Calculated properties

- HfCp(NMe2)3 adsorbed on Si(110), with one H on each top Si atom, coverage 0.80 per nm², intact: RPBE-D3//r2SCAN+rVV10 (remark: not checked against measurements) Ead (negative values indicate attraction to the surface) -0.59 eV
- SiCl2 on α-quartz SiO2(0001) with 9.7 geminal silanols per nm², coverage 0.70 per nm², intact: RPBE-D3//r2SCAN+rVV10 (remark: the same calculation in r2SCAN+rVV10 missed its lab check) Ead (negative values indicate attraction to the surface) -0.57 eV